tetragonal Ga4NSb3 (space group P-4m2), in the unit cell of In4NSb3 by LDA => density of states within about 0.2 eV of the Fermi level 0.260 states/eV per atom
tetragonal HfGeSi2O8 (space group I-4m2), in the unit cell of HfSnSi2O8 by PBEsol => mean distance to the nearest neighbour 1.726 Å, mean distance from the Ge site to its 8 nearest neighbours 2.155 Å
hexagonal CuNiP (space group P-62m) by PBE => density of states within about 0.2 eV of the Fermi level 0.520 states/eV per atom
orthorhombic calcium orthostannate (space group Pbam), under uniaxial strain of -0.5% in the [001] direction by HSE06@PBE => calculated smallest direct gap 4.355 eV [experimental value: unstrained Ca2SnO4 (Pbam): band gap = 5.05 eV]
Mn2FeCo3Ni6 (space group Pmm2), +1.6% biaxial strain in the (001) plane by PBEsol => net moment 1.4 μB per atom
GeSiC2 (space group P-6m2), +1.5% biaxial strain in the (0001) plane, other dimensions held by PBE+D3(BJ) => mean distance to the nearest neighbour 1.852 Å, shortest distance from Ge to its first shell of neighbours 1.852 Å, longest distance from Ge to its first shell of neighbours 1.852 Å
CoCu (space group P-6m2) by EAM (force field) => shear modulus (Hill average) 60.99 GPa, Young's modulus (Hill average) 159.9 GPa, elastic constant C11 236.3 GPa, elastic constant C12 120.5 GPa, elastic constant C13 71.94 GPa, elastic constant C33 267.9 GPa
KBaHfNbO6 (space group F-43m) by HSE06@PBE => calculated smallest direct gap 4.316 eV